Relaxed structures from a DFT study of Nb on Zr's site next to Sr on Zr's site in ZrO2 (P21/c)

They can include metastable forms and reference structures, such as a clean host or a free molecule. Learned potentials proposed many of the starting structures, and made any amorphous part.

A periodic cell (NbO96SrZr46, charge -1), relaxed in HSE06:
144
Lattice="-4.2653 -10.3944 -5.2491 4.2653 -10.3944 5.2491 -11.1837 5.1972 5.2491" pbc="T T T"
Zr -3.362 -10.185 -3.724
O -4.897 -9.071 -2.738
O -4.456 -11.712 -2.507
O -4.485 -6.526 -2.494
O -2.618 -14.706 -1.834
O -7.8 -9.56 -1.752
O -2.583 -9.488 -1.842
O -2.589 -4.3 -1.837
Zr -6.058 -10.613 -1.527
Zr -6.065 -5.421 -1.526
Zr -3.804 -13.208 -1.108
Zr -8.969 -8.018 -1.087
Zr -3.812 -8.023 -1.103
O -7.25 -12.11 -0.793
O -2.085 -12.095 -0.786
O -12.403 -6.9 -0.785
O -7.255 -6.914 -0.797
O -2.106 -6.892 -0.794
O -1.86 -17.239 -0.702
O -0.24 -19.625 -0.184
O -0.209 -9.133 -0.165
O -5.387 -14.264 -0.143
O -0.218 -14.327 -0.11
O -10.541 -9.134 -0.099
O -5.393 -9.12 -0.128
O -10.517 -3.934 -0.129
O -5.381 -3.93 -0.131
O -0.223 -3.949 -0.117
O -4.921 -11.638 0.112
O -10.077 -6.46 0.129
O -4.94 -6.458 0.114
O -3.051 -13.889 0.786
O -8.218 -8.663 0.823
O -3.059 -8.705 0.77
O -13.357 -3.503 0.782
O -8.198 -3.475 0.801
O -3.035 -3.493 0.76
Zr -1.354 -17.958 1.127
Zr -6.486 -12.773 1.084
Zr -1.35 -12.777 1.106
Zr -11.637 -7.576 1.104
Zr -6.493 -7.578 1.099
Zr -1.35 -7.574 1.084
Zr -11.639 -2.388 1.082
Zr -6.48 -2.363 1.092
Zr -1.334 -2.378 1.116
Zr -4.277 -15.356 1.525
Zr 0.917 -15.383 1.524
Zr -9.395 -10.175 1.524
Zr -4.243 -10.179 1.527
Zr 0.899 -10.201 1.501
Zr -9.394 -4.974 1.519
Zr -4.265 -4.975 1.513
Zr 0.876 -4.991 1.527
Zr -4.26 0.241 1.539
O -2.559 -16.469 1.846
O -7.683 -11.276 1.816
O -2.559 -11.322 1.845
O -12.839 -6.093 1.834
O -7.687 -6.076 1.822
O -2.655 -6.142 1.833
O -7.686 -0.884 1.836
O -2.541 -0.924 1.84
O -0.712 -9.164 2.377
O -5.831 -14.255 2.498
O -0.67 -14.262 2.511
O -5.821 -9.064 2.497
O -10.946 -9.04 2.502
O -10.965 -3.861 2.481
O -5.838 -3.857 2.502
O -0.682 -3.808 2.504
O -0.349 -6.38 2.581
O -5.834 1.35 2.564
O -10.503 -11.74 2.728
O -5.361 -11.735 2.738
O -0.185 -11.747 2.741
O -10.506 -6.524 2.749
O -5.385 -6.532 2.749
O -10.497 -1.342 2.729
O -5.373 -1.337 2.745
O -5.373 -16.923 2.768
O -8.643 -14.691 3.41
O -3.5 -14.689 3.433
O 1.824 -9.71 3.408
O -8.649 -9.523 3.43
O -3.496 -9.505 3.416
O -8.648 -4.315 3.423
O -3.51 -4.281 3.396
O -8.647 0.878 3.433
Zr -6.939 -15.813 3.72
Zr -12.049 -10.597 3.729
Zr -6.933 -10.626 3.716
Zr -1.758 -10.59 3.735
Zr -12.076 -5.413 3.718
Zr -6.934 -5.412 3.723
Zr -1.824 -5.401 3.711
Zr -12.068 -0.228 3.717
Zr -6.928 -0.216 3.732
Zr 0.444 -13.229 4.136
Zr -9.832 -8.015 4.148
Zr -4.694 -8.018 4.144
Sr 0.465 -7.94 4.122
Zr -9.841 -2.813 4.139
Zr -4.705 -2.807 4.15
Zr -9.859 -13.215 4.152
Zr -4.683 -13.202 4.152
Zr -9.832 2.368 4.17
O -8.107 -12.134 4.431
O 2.252 -12.103 4.389
O -8.126 -6.913 4.445
O -3.011 -6.91 4.447
O -2.972 -12.088 4.465
O -8.124 -1.718 4.463
O -6.276 -9.144 5.117
O -6.268 -3.93 5.13
O -1.266 -9.228 5.255
O -10.937 -1.279 5.324
O -10.791 -11.675 5.41
O -5.798 -11.659 5.364
O -0.602 -11.691 5.357
O -10.94 -6.467 5.372
O -5.809 -6.461 5.381
O -0.807 -6.331 5.43
O -5.805 -1.263 5.37
O -10.967 3.924 5.359
O -9.074 -8.685 6.039
O -3.938 -3.496 6.037
O -9.086 1.721 6.048
O -3.985 -8.662 6.06
O -9.098 -3.49 6.065
O 1.273 -8.725 6.248
Zr -7.355 -7.605 6.335
Zr -2.232 -7.588 6.351
Zr -7.388 -2.382 6.356
Zr -5.128 -10.181 6.773
Zr -5.134 -4.971 6.78
O -8.542 -11.283 7.08
O -8.503 -6.097 7.072
O -3.46 -6.105 7.104
O -8.59 -0.903 7.089
O -6.69 -9.056 7.755
O -6.731 -3.895 7.76
O -6.284 -6.512 8.04
Nb -7.829 -5.468 8.957

A periodic cell (NbO96SrZr46, charge -2, net moment 1 μB), relaxed in HSE06:
144
Lattice="-4.2653 -10.3944 -5.2491 4.2653 -10.3944 5.2491 -11.1837 5.1972 5.2491" pbc="T T T"
Zr -3.385 -10.165 -3.732
O -4.964 -9.066 -2.743
O -4.496 -11.73 -2.525
O -4.481 -6.551 -2.508
O -2.639 -9.491 -1.851
O -2.614 -14.682 -1.829
O -7.782 -9.532 -1.792
O -2.618 -4.309 -1.83
Zr -6.057 -10.612 -1.529
Zr -6.044 -5.416 -1.536
Zr -3.835 -13.21 -1.112
Zr -8.958 -8.01 -1.089
Zr -3.807 -8.011 -1.092
O -2.104 -17.268 -0.779
O -7.243 -12.126 -0.813
O -2.218 -12.047 -0.79
O -12.361 -6.906 -0.792
O -7.243 -6.915 -0.799
O -2.13 -6.875 -0.788
O -0.328 -9.043 -0.246
O -0.234 -19.525 -0.101
O -0.233 -14.382 -0.116
O -5.4 -14.337 -0.126
O -10.531 -9.12 -0.102
O -5.391 -9.129 -0.122
O -10.518 -3.932 -0.137
O -5.384 -3.935 -0.119
O -0.234 -3.917 -0.123
O -4.949 -11.656 0.117
O -10.047 -6.453 0.108
O -4.927 -6.455 0.122
O -3.078 -13.897 0.785
O -8.209 -8.674 0.811
O -3.072 -8.677 0.805
O -13.342 -3.501 0.786
O -8.199 -3.485 0.802
O -3.06 -3.484 0.812
Zr -1.35 -17.975 1.097
Zr -6.502 -12.785 1.093
Zr -1.384 -12.791 1.084
Zr -11.632 -7.563 1.097
Zr -6.491 -7.576 1.1
Zr -1.311 -7.61 1.105
Zr -11.638 -2.382 1.093
Zr -6.487 -2.374 1.1
Zr -1.351 -2.374 1.085
Zr -4.259 -15.387 1.52
Zr 0.895 -15.378 1.517
Sr 0.92 -10.268 1.507
Zr -9.405 -10.172 1.542
Zr -4.259 -10.178 1.522
Zr -9.402 -4.975 1.522
Zr -4.241 -4.987 1.535
Zr 0.901 -4.97 1.526
Zr -4.259 0.223 1.535
O -2.539 -16.47 1.834
O -7.686 -11.278 1.82
O -2.568 -11.276 1.818
O -12.853 -6.085 1.823
O -7.683 -6.088 1.837
O -2.533 -6.096 1.83
O -7.666 -0.861 1.805
O -2.544 -0.874 1.821
O -5.812 -14.257 2.495
O -0.686 -14.322 2.486
O -5.838 -9.056 2.499
O -10.964 -9.036 2.516
O -10.961 -3.865 2.46
O -5.819 -3.865 2.508
O -0.686 -3.86 2.495
O -5.824 1.351 2.526
O -0.814 -8.975 2.628
O -5.347 -16.928 2.742
O -5.372 -11.738 2.742
O -10.499 -6.516 2.703
O -5.36 -6.536 2.742
O -0.171 -6.51 2.732
O -10.512 -1.323 2.738
O -5.358 -1.337 2.746
O -0.365 -11.868 2.803
O -10.501 -11.715 2.758
O -8.615 -14.686 3.414
O -3.496 -14.705 3.422
O -8.641 -9.514 3.437
O -3.545 -9.544 3.44
O -8.65 -4.316 3.429
O -3.498 -4.328 3.428
O -8.637 0.896 3.416
Zr -6.925 -15.805 3.711
Zr -12.089 -10.62 3.725
Zr -6.938 -10.622 3.72
Zr -1.784 -10.605 3.724
O 1.74 -9.496 3.661
Zr -12.102 -5.412 3.711
Zr -6.94 -5.42 3.731
Zr -1.769 -5.438 3.71
Zr -12.09 -0.22 3.731
Zr -6.91 -0.201 3.723
Zr -9.858 -13.228 4.15
Zr -4.685 -13.21 4.149
Zr -4.687 -8.02 4.146
Zr -9.829 2.385 4.15
Zr 0.441 -13.224 4.152
Zr 0.467 -8.06 4.158
Zr -9.87 -8 4.155
Zr -9.833 -2.8 4.16
Zr -4.695 -2.827 4.154
O -8.128 -12.109 4.449
O 2.17 -12.106 4.447
O -2.971 -6.929 4.441
O -8.083 -1.678 4.384
O -2.994 -12.107 4.466
O -8.152 -6.885 4.485
O -6.251 -9.148 5.126
O -6.265 -3.94 5.133
O -1.129 -9.153 5.185
O -11.094 -6.613 5.205
O -10.978 3.955 5.348
O -10.939 -11.683 5.375
O -5.8 -11.664 5.371
O -0.657 -11.661 5.391
O -5.789 -6.47 5.351
O -0.661 -6.461 5.364
O -10.962 -1.229 5.357
O -5.771 -1.245 5.362
O -3.946 -3.483 6.046
O -9.066 -3.268 5.997
O -3.948 -8.666 6.056
O -9.108 -8.637 6.077
O 1.161 -8.62 6.129
O -9.09 1.741 6.056
Zr -2.22 -7.578 6.346
Zr -7.377 -2.364 6.326
Zr -7.322 -7.602 6.358
Zr -5.124 -10.184 6.779
Zr -5.15 -4.993 6.798
O -8.571 -11.286 7.076
O -3.386 -6.058 7.056
O -8.531 -0.812 7.056
O -8.237 -6.044 7.177
O -6.705 -9.071 7.757
O -6.69 -3.85 7.775
O -6.05 -6.558 8.011
Nb -7.801 -5.439 8.971

A periodic cell (NbO96SrZr46, charge -3, net moment 2 μB), relaxed in HSE06:
144
Lattice="-4.2653 -10.3944 -5.2491 4.2653 -10.3944 5.2491 -11.1837 5.1972 5.2491" pbc="T T T"
Zr -3.389 -10.163 -3.729
O -4.971 -9.07 -2.717
O -4.503 -11.719 -2.517
O -4.484 -6.56 -2.506
O -2.632 -9.485 -1.852
O -2.614 -14.669 -1.837
O -7.79 -9.533 -1.783
O -2.625 -4.331 -1.833
Zr -6.06 -10.61 -1.523
Zr -6.04 -5.41 -1.537
Zr -3.839 -13.205 -1.118
Zr -8.958 -8.007 -1.089
Zr -3.808 -8.014 -1.088
O -2.105 -17.248 -0.761
O -7.245 -12.127 -0.813
O -2.219 -12.041 -0.787
O -12.355 -6.905 -0.797
O -7.24 -6.916 -0.801
O -2.129 -6.88 -0.782
O -0.324 -9.045 -0.243
O -0.25 -14.373 -0.121
O -5.4 -14.328 -0.131
O -10.527 -9.121 -0.104
O -5.394 -9.129 -0.113
O -10.512 -3.937 -0.139
O -5.39 -3.938 -0.114
O -0.234 -3.923 -0.123
O -0.215 -19.466 -0.034
O -4.952 -11.653 0.121
O -10.044 -6.455 0.11
O -4.924 -6.458 0.12
O -3.081 -13.892 0.783
O -8.209 -8.67 0.812
O -3.073 -8.681 0.806
O -13.309 -3.526 0.776
O -8.2 -3.481 0.806
O -3.064 -3.5 0.828
Zr -1.343 -17.98 1.104
Zr -6.504 -12.787 1.091
Zr -1.381 -12.792 1.086
Zr -11.637 -7.562 1.093
Zr -6.49 -7.576 1.098
Zr -1.31 -7.61 1.108
Zr -11.635 -2.384 1.095
Zr -6.483 -2.374 1.099
Zr -1.36 -2.348 1.061
Zr -4.255 -15.384 1.52
Zr 0.895 -15.38 1.514
Sr 0.929 -10.266 1.525
Zr -9.405 -10.172 1.541
Zr -4.26 -10.179 1.527
Zr -9.4 -4.976 1.522
Zr -4.244 -4.989 1.534
Zr 0.896 -4.961 1.521
Zr -4.259 0.229 1.535
O -2.54 -16.458 1.84
O -7.685 -11.278 1.815
O -2.573 -11.28 1.82
O -12.848 -6.09 1.832
O -7.677 -6.081 1.828
O -2.535 -6.101 1.832
O -7.667 -0.858 1.802
O -2.556 -0.872 1.835
O -5.806 -14.253 2.493
O -0.687 -14.327 2.477
O -5.839 -9.055 2.498
O -10.963 -9.032 2.513
O -10.955 -3.866 2.463
O -5.819 -3.865 2.509
O -0.687 -3.855 2.492
O -5.825 1.355 2.525
O -0.832 -8.976 2.625
O -5.343 -16.926 2.745
O -5.374 -11.737 2.745
O -10.495 -6.513 2.704
O -5.361 -6.541 2.737
O -0.171 -6.507 2.727
O -10.507 -1.325 2.739
O -5.362 -1.336 2.748
O -0.373 -11.871 2.806
O -10.5 -11.701 2.763
O -8.604 -14.68 3.403
O -3.496 -14.703 3.428
O -8.636 -9.514 3.421
O -3.548 -9.548 3.443
O -8.646 -4.317 3.427
O -3.503 -4.335 3.434
O -8.637 0.903 3.411
Zr -6.927 -15.804 3.707
Zr -12.092 -10.619 3.728
Zr -6.939 -10.624 3.722
Zr -1.781 -10.604 3.725
O 1.732 -9.454 3.651
Zr -12.097 -5.414 3.714
Zr -6.939 -5.426 3.731
Zr -1.766 -5.435 3.707
Zr -12.089 -0.223 3.73
Zr -6.917 -0.195 3.719
Zr -4.689 -8.021 4.147
Zr -9.848 2.401 4.145
Zr -9.862 -13.235 4.159
Zr -4.685 -13.208 4.152
Zr 0.467 -13.215 4.16
Zr 0.479 -8.066 4.155
Zr -9.87 -8.007 4.152
Zr -9.831 -2.803 4.161
Zr -4.696 -2.828 4.153
O -2.968 -6.932 4.435
O -8.086 -1.67 4.384
O 2.15 -12.155 4.467
O -8.13 -12.105 4.453
O -2.995 -12.106 4.467
O -8.148 -6.899 4.46
O -6.234 -9.166 5.116
O -6.265 -3.939 5.128
O -1.129 -9.151 5.186
O -11.088 -6.613 5.21
O -5.787 -6.466 5.334
O -10.932 -11.668 5.376
O -5.797 -11.672 5.374
O -0.662 -11.658 5.396
O -0.668 -6.446 5.367
O -10.96 -1.233 5.357
O -5.772 -1.246 5.363
O -10.909 3.925 5.379
O -9.101 -8.692 6.037
O -3.944 -3.48 6.041
O -9.053 -3.28 5.986
O -9.076 1.725 6.044
O -3.945 -8.66 6.056
O 1.156 -8.61 6.147
Zr -2.217 -7.573 6.342
Zr -7.374 -2.357 6.329
Zr -7.336 -7.596 6.36
Zr -5.126 -10.177 6.78
Zr -5.154 -4.994 6.795
O -3.371 -6.044 7.043
O -8.575 -11.307 7.085
O -8.54 -0.82 7.063
O -8.3 -6.153 7.167
O -6.713 -9.08 7.76
O -6.674 -3.821 7.763
O -6.005 -6.563 7.973
Nb -7.731 -5.419 8.971

A periodic cell (NbO96SrZr46, charge -1), relaxed in DD-r2SCAN (20.6% exact exchange):
144
Lattice="-4.2734 -10.3983 -5.2344 4.2734 -10.3983 5.2344 -11.1317 5.1992 5.2344" pbc="T T T"
Zr -3.368 -10.195 -3.71
O -4.903 -9.072 -2.723
O -4.448 -11.721 -2.506
O -4.474 -6.531 -2.492
O -2.642 -14.752 -1.794
O -2.604 -9.519 -1.811
O -2.607 -4.328 -1.805
O -7.807 -9.594 -1.72
Zr -6.047 -10.612 -1.521
Zr -6.051 -5.417 -1.523
Zr -3.801 -13.209 -1.102
Zr -8.948 -8.016 -1.085
Zr -3.808 -8.02 -1.097
O -7.215 -12.142 -0.811
O -2.063 -12.13 -0.809
O -12.353 -6.931 -0.804
O -7.217 -6.945 -0.822
O -2.084 -6.922 -0.813
O -1.808 -17.313 -0.745
O -0.247 -19.637 -0.168
O -0.217 -9.137 -0.154
O -5.381 -14.272 -0.133
O -0.227 -14.333 -0.101
O -10.52 -9.14 -0.09
O -5.386 -9.127 -0.119
O -0.231 -3.952 -0.107
O -10.497 -3.938 -0.12
O -5.375 -3.933 -0.122
O -4.9 -11.641 0.106
O -10.04 -6.46 0.123
O -4.919 -6.458 0.109
O -3.061 -13.864 0.81
O -3.066 -8.683 0.792
O -8.212 -8.638 0.844
O -13.336 -3.475 0.806
O -8.193 -3.45 0.824
O -3.042 -3.47 0.782
Zr -1.343 -17.973 1.122
Zr -6.464 -12.782 1.084
Zr -1.34 -12.787 1.103
Zr -11.598 -7.584 1.103
Zr -6.47 -7.586 1.097
Zr -1.341 -7.583 1.084
Zr -11.602 -2.393 1.081
Zr -6.459 -2.369 1.091
Zr -1.326 -2.384 1.113
Zr -4.26 -15.366 1.521
Zr 0.919 -15.391 1.524
Zr -9.365 -10.184 1.52
Zr -4.228 -10.188 1.524
Zr 0.901 -10.209 1.502
Zr -9.364 -4.981 1.517
Zr -4.252 -4.981 1.512
Zr 0.88 -4.998 1.524
Zr -4.247 0.236 1.537
O -2.518 -16.442 1.807
O -7.636 -11.251 1.79
O -2.529 -11.301 1.818
O -12.774 -6.065 1.806
O -7.639 -6.051 1.795
O -2.623 -6.117 1.806
O -7.641 -0.859 1.813
O -2.51 -0.895 1.813
O -0.71 -9.166 2.382
O -5.814 -14.258 2.5
O -0.666 -14.263 2.514
O -5.805 -9.064 2.499
O -10.914 -9.043 2.504
O -10.933 -3.861 2.484
O -5.823 -3.855 2.505
O -0.679 -3.81 2.506
O -0.332 -6.388 2.572
O -5.817 1.353 2.563
O -0.169 -11.754 2.727
O -10.452 -11.748 2.715
O -5.33 -11.742 2.726
O -10.458 -6.53 2.736
O -5.352 -6.536 2.737
O -10.449 -1.345 2.718
O -5.341 -1.34 2.733
O -5.34 -16.931 2.755
O -8.627 -14.723 3.427
O -3.497 -14.724 3.448
O 1.805 -9.748 3.433
O -8.63 -9.552 3.445
O -3.493 -9.535 3.43
O -8.631 -4.345 3.441
O -3.509 -4.309 3.413
O -8.63 0.85 3.451
Zr -6.904 -15.813 3.712
Zr -12 -10.599 3.722
Zr -6.899 -10.624 3.708
Zr -1.74 -10.589 3.725
Zr -12.026 -5.409 3.709
Zr -6.9 -5.409 3.716
Zr -1.801 -5.398 3.703
Zr -12.018 -0.223 3.709
Zr -6.894 -0.212 3.725
Zr -9.819 -13.212 4.144
Zr -4.657 -13.203 4.142
Zr 0.46 -13.227 4.127
Zr -9.791 -8.013 4.138
Zr -4.667 -8.016 4.135
Sr 0.482 -7.939 4.111
Zr -9.799 -2.81 4.13
Zr -4.678 -2.803 4.141
Zr -9.791 2.374 4.159
O -8.051 -12.164 4.399
O -2.931 -12.119 4.433
O 2.282 -12.138 4.356
O -8.067 -6.942 4.413
O -2.966 -6.939 4.415
O -8.065 -1.748 4.431
O -6.246 -9.149 5.113
O -6.24 -3.935 5.129
O -1.247 -9.234 5.244
O -5.756 -11.66 5.345
O -0.576 -11.691 5.338
O -10.878 -1.275 5.306
O -10.91 3.93 5.337
O -10.731 -11.666 5.391
O -10.882 -6.465 5.352
O -5.765 -6.461 5.362
O -0.778 -6.33 5.41
O -5.762 -1.261 5.351
O -9.046 -8.657 6.049
O -3.925 -3.469 6.048
O -3.968 -8.641 6.068
O -9.071 -3.462 6.08
O -9.061 1.755 6.062
O 1.265 -8.69 6.264
Zr -7.31 -7.609 6.322
Zr -2.199 -7.594 6.334
Zr -7.342 -2.388 6.343
Zr -5.089 -10.189 6.756
Zr -5.098 -4.979 6.766
O -8.471 -11.258 7.039
O -8.431 -6.065 7.032
O -8.513 -0.869 7.043
O -3.406 -6.081 7.065
O -6.649 -9.056 7.743
O -6.696 -3.897 7.754
O -6.227 -6.518 8.012
Nb -7.768 -5.461 8.938

A periodic cell (NbO96SrZr46, charge -2, net moment 1 μB), relaxed in DD-r2SCAN (20.6% exact exchange):
144
Lattice="-4.2734 -10.3983 -5.2344 4.2734 -10.3983 5.2344 -11.1317 5.1992 5.2344" pbc="T T T"
Zr -3.391 -10.173 -3.722
O -4.967 -9.066 -2.73
O -4.487 -11.736 -2.524
O -4.471 -6.554 -2.508
O -2.634 -14.715 -1.801
O -7.786 -9.56 -1.767
O -2.657 -9.52 -1.823
O -2.637 -4.337 -1.802
Zr -6.045 -10.611 -1.524
Zr -6.033 -5.413 -1.53
Zr -3.833 -13.211 -1.108
Zr -8.938 -8.009 -1.087
Zr -3.803 -8.009 -1.09
O -2.083 -17.302 -0.801
O -7.208 -12.155 -0.832
O -2.197 -12.079 -0.812
O -12.309 -6.938 -0.811
O -7.208 -6.944 -0.818
O -2.111 -6.901 -0.808
O -0.334 -9.049 -0.236
O -0.238 -19.536 -0.097
O -0.241 -14.385 -0.108
O -5.394 -14.345 -0.118
O -10.508 -9.126 -0.095
O -5.384 -9.135 -0.115
O -10.497 -3.935 -0.128
O -5.378 -3.938 -0.111
O -0.24 -3.92 -0.114
O -4.927 -11.657 0.111
O -10.011 -6.452 0.103
O -4.906 -6.455 0.115
O -3.087 -13.875 0.806
O -8.2 -8.651 0.831
O -3.078 -8.655 0.824
O -13.32 -3.474 0.807
O -8.193 -3.458 0.827
O -3.067 -3.461 0.831
Zr -1.342 -17.986 1.093
Zr -6.478 -12.794 1.092
Zr -1.372 -12.8 1.082
Zr -11.594 -7.571 1.096
Zr -6.467 -7.583 1.097
Zr -1.302 -7.617 1.102
Zr -11.599 -2.387 1.092
Zr -6.464 -2.379 1.099
Zr -1.342 -2.379 1.082
Zr -4.243 -15.397 1.516
Zr 0.897 -15.387 1.515
Sr 0.928 -10.274 1.499
Zr -9.374 -10.181 1.538
Zr -4.242 -10.186 1.519
Zr -9.371 -4.981 1.52
Zr -4.225 -4.994 1.531
Zr 0.904 -4.977 1.521
Zr -4.241 0.219 1.528
O -2.507 -16.45 1.806
O -7.64 -11.256 1.794
O -2.535 -11.255 1.791
O -12.79 -6.058 1.795
O -7.636 -6.063 1.812
O -2.503 -6.074 1.805
O -7.618 -0.833 1.778
O -2.512 -0.848 1.794
O -5.793 -14.26 2.496
O -0.682 -14.324 2.486
O -5.819 -9.056 2.5
O -10.93 -9.035 2.517
O -10.927 -3.864 2.462
O -5.801 -3.864 2.509
O -0.683 -3.859 2.495
O -5.805 1.353 2.525
O -0.805 -8.977 2.623
O -5.316 -16.937 2.729
O -10.454 -11.72 2.744
O -5.339 -11.745 2.728
O -10.452 -6.521 2.692
O -5.328 -6.541 2.729
O -0.154 -6.515 2.718
O -10.464 -1.328 2.725
O -5.324 -1.34 2.732
O -0.348 -11.874 2.79
O -8.595 -14.718 3.428
O -3.493 -14.738 3.437
O -3.493 -4.354 3.441
O -8.633 -4.347 3.45
O -8.619 0.865 3.434
O -3.538 -9.572 3.453
O -8.621 -9.542 3.452
Zr -6.89 -15.806 3.703
Zr -12.039 -10.616 3.714
Zr -6.902 -10.619 3.711
Zr -1.763 -10.605 3.714
O 1.725 -9.527 3.675
Zr -12.052 -5.408 3.702
Zr -6.903 -5.417 3.723
Zr -1.75 -5.434 3.701
Zr -12.04 -0.214 3.721
Zr -6.875 -0.199 3.714
Zr -9.814 -13.225 4.139
Zr -4.658 -13.209 4.139
Zr 0.454 -13.223 4.14
Zr 0.478 -8.057 4.144
Zr -9.825 -7.996 4.145
Zr -4.658 -8.018 4.135
Zr -4.667 -2.821 4.144
Zr -9.785 2.389 4.142
Zr -9.79 -2.795 4.15
O -8.017 -1.719 4.344
O -8.068 -12.139 4.415
O -2.951 -12.137 4.433
O 2.196 -12.136 4.412
O -2.929 -6.955 4.41
O -8.091 -6.914 4.454
O -6.221 -9.151 5.12
O -6.236 -3.943 5.128
O -1.113 -9.157 5.175
O -11.037 -6.61 5.188
O -5.743 -6.469 5.33
O -0.632 -6.461 5.342
O -10.905 -1.224 5.334
O -5.727 -1.242 5.343
O -10.919 3.959 5.327
O -10.881 -11.682 5.354
O -5.756 -11.665 5.35
O -0.628 -11.663 5.37
O -9.046 -3.229 6.014
O -9.078 -8.608 6.088
O -3.931 -8.644 6.063
O 1.163 -8.597 6.133
O -3.931 -3.458 6.052
O -9.062 1.771 6.065
Zr -7.276 -7.607 6.343
Zr -2.189 -7.585 6.33
Zr -7.331 -2.371 6.312
Zr -5.084 -10.192 6.761
Zr -5.111 -4.999 6.779
O -8.5 -11.262 7.033
O -3.332 -6.034 7.016
O -8.456 -0.778 7.01
O -8.155 -6.007 7.132
O -6.664 -9.072 7.744
O -6.644 -3.843 7.761
O -5.993 -6.57 7.983
Nb -7.743 -5.436 8.943

A periodic cell (NbO96SrZr46, charge -3, net moment 2 μB), relaxed in DD-r2SCAN (20.6% exact exchange):
144
Lattice="-4.2734 -10.3983 -5.2344 4.2734 -10.3983 5.2344 -11.1317 5.1992 5.2344" pbc="T T T"
Zr -3.395 -10.172 -3.719
O -4.975 -9.071 -2.704
O -4.494 -11.727 -2.514
O -4.474 -6.564 -2.506
O -2.633 -14.702 -1.808
O -7.794 -9.564 -1.756
O -2.649 -9.515 -1.825
O -2.645 -4.359 -1.803
Zr -6.048 -10.611 -1.517
Zr -6.029 -5.408 -1.531
Zr -3.836 -13.206 -1.113
Zr -8.938 -8.007 -1.087
Zr -3.804 -8.013 -1.085
O -2.086 -17.28 -0.78
O -7.21 -12.159 -0.831
O -2.198 -12.073 -0.807
O -12.304 -6.936 -0.815
O -7.204 -6.947 -0.821
O -2.111 -6.906 -0.802
O -0.331 -9.051 -0.233
O -0.258 -14.378 -0.113
O -5.394 -14.337 -0.123
O -10.504 -9.128 -0.097
O -5.387 -9.135 -0.106
O -10.49 -3.94 -0.129
O -5.385 -3.942 -0.106
O -0.24 -3.927 -0.115
O -0.216 -19.477 -0.033
O -4.93 -11.655 0.115
O -10.008 -6.454 0.105
O -4.904 -6.458 0.114
O -3.09 -13.87 0.806
O -3.08 -8.659 0.826
O -8.201 -8.646 0.833
O -13.285 -3.499 0.799
O -8.194 -3.454 0.832
O -3.073 -3.475 0.849
Zr -1.337 -17.992 1.101
Zr -6.479 -12.797 1.09
Zr -1.369 -12.801 1.084
Zr -11.597 -7.57 1.093
Zr -6.466 -7.584 1.096
Zr -1.302 -7.617 1.104
Zr -11.594 -2.39 1.094
Zr -6.46 -2.38 1.099
Zr -1.351 -2.355 1.058
Zr -4.238 -15.395 1.516
Zr 0.897 -15.39 1.512
Sr 0.932 -10.27 1.52
Zr -9.374 -10.181 1.537
Zr -4.243 -10.187 1.524
Zr -9.369 -4.984 1.52
Zr -4.229 -4.996 1.531
Zr 0.899 -4.97 1.518
Zr -4.242 0.224 1.529
O -2.508 -16.439 1.813
O -7.637 -11.256 1.788
O -2.54 -11.259 1.794
O -12.786 -6.066 1.805
O -7.628 -6.054 1.8
O -2.506 -6.079 1.807
O -7.617 -0.83 1.775
O -2.525 -0.848 1.809
O -5.788 -14.257 2.494
O -0.683 -14.329 2.479
O -5.819 -9.057 2.499
O -10.929 -9.032 2.514
O -10.921 -3.865 2.465
O -5.802 -3.865 2.511
O -0.684 -3.855 2.492
O -5.806 1.356 2.525
O -0.829 -8.977 2.621
O -5.312 -16.936 2.732
O -10.453 -11.706 2.75
O -5.341 -11.745 2.732
O -10.447 -6.52 2.692
O -5.328 -6.547 2.724
O -0.155 -6.512 2.714
O -10.458 -1.329 2.727
O -5.328 -1.34 2.734
O -0.356 -11.877 2.794
O -8.584 -14.711 3.419
O -3.493 -14.737 3.445
O -8.617 -9.545 3.436
O -8.63 -4.351 3.449
O -3.499 -4.362 3.447
O -8.617 0.872 3.428
O -3.541 -9.577 3.456
Zr -6.891 -15.806 3.699
Zr -12.042 -10.616 3.718
Zr -6.901 -10.622 3.713
Zr -1.761 -10.605 3.715
O 1.713 -9.481 3.664
Zr -12.046 -5.412 3.706
Zr -6.902 -5.423 3.723
Zr -1.747 -5.432 3.698
Zr -12.04 -0.217 3.72
Zr -6.881 -0.194 3.711
Zr -9.816 -13.23 4.148
Zr -4.658 -13.209 4.141
Zr 0.477 -13.216 4.149
Zr 0.487 -8.063 4.143
Zr -9.824 -8.005 4.142
Zr -4.66 -8.019 4.136
Zr -4.668 -2.825 4.143
Zr -9.801 2.403 4.137
Zr -9.788 -2.8 4.152
O -8.02 -1.712 4.343
O 2.177 -12.187 4.432
O -8.069 -12.134 4.42
O -2.952 -12.138 4.435
O -2.926 -6.959 4.404
O -8.082 -6.936 4.42
O -6.203 -9.171 5.11
O -6.236 -3.944 5.122
O -1.114 -9.156 5.177
O -11.029 -6.612 5.193
O -5.74 -6.467 5.314
O -0.64 -6.446 5.347
O -10.903 -1.229 5.334
O -5.728 -1.245 5.344
O -10.874 -11.668 5.355
O -5.752 -11.673 5.353
O -0.633 -11.66 5.375
O -10.854 3.929 5.36
O -9.07 -8.666 6.047
O -3.928 -3.457 6.047
O -9.033 -3.241 6.002
O -3.929 -8.639 6.063
O -9.045 1.752 6.052
O 1.157 -8.587 6.154
Zr -7.289 -7.602 6.344
Zr -2.186 -7.58 6.327
Zr -7.328 -2.365 6.315
Zr -5.086 -10.187 6.762
Zr -5.116 -5.001 6.776
O -8.504 -11.284 7.043
O -3.319 -6.023 7.005
O -8.465 -0.789 7.019
O -8.218 -6.111 7.104
O -6.67 -9.081 7.747
O -6.625 -3.814 7.748
O -5.951 -6.576 7.948
Nb -7.675 -5.418 8.942
